Calculated properties

amorphous InGaZnO4 (cooled at 3 K/ps), O atom (bonded to 1 In and 2 Ga; 3.35 Å from the defect) at interstitial H (charge +1; as a hydroxyl; nearest metals In at 2.6 Å, In at 2.6 Å, In at 2.6 Å, Zn at 2.7 Å and Zn at 3.0 Å) / r²SCAN (remark: such values missed their lab check; a learned potential made the glass) / ¹⁷O C_Q: 5.37 MHz / quadrupolar asymmetry: 0.19
amorphous oxide of In and Zn in the atomic ratio 1:1, O atom (bonded to 2 In and 2 Zn; 3.38 Å from the defect) at interstitial H (charge -1; as a hydroxyl; nearest metals In at 2.2 Å, Zn at 2.3 Å, Zn at 2.3 Å, Zn at 2.5 Å and Zn at 2.8 Å) / LAK on r2SCAN geometries (remark: such values missed their lab check; a learned potential made the glass; it may ionize in a larger cell; metals trap two of the electrons, and in HSE06 such forms are almost never as stable as charge +1) / ¹⁷O C_Q: 3.02 MHz
amorphous oxide of Ga and Zn in the atomic ratio 2:1, O atom (bonded to 1 Ga and 3 Zn; 3.35 Å from the defect) at interstitial H (charge -1; as H on metal; nearest metals Ga at 1.6 Å, Zn at 2.5 Å, Zn at 3.0 Å, Zn at 3.1 Å and Zn at 3.2 Å) / HSE06 on r2SCAN geometries (remark: such values missed their lab check; a learned potential made the glass; usually not the lowest form at this charge) / ¹⁷O C_Q: 2.59 MHz
amorphous indium gallium zinc oxide with an atomic ratio of In:Ga:Zn = 5:1:6, O atom (bonded to 3 In and 1 Zn; 2.99 Å from the defect) at an O vacancy with one H 2.7 Å away (charge -1; as H on metal; the missing O was bonded to 1 In, 1 Ga and 1 Zn; the metals nearest to the vacant site are Ga at 1.6 Å, Zn at 1.7 Å, In at 2.3 Å, Zn at 3.2 Å and Zn at 3.7 Å) / LAK on r2SCAN geometries (remark: such values missed their lab check; a learned potential made the glass; it may ionize in a larger cell; metals trap two of the electrons, and in HSE06 such forms are almost never as stable as charge +1) / ¹⁷O C_Q: 3.82 MHz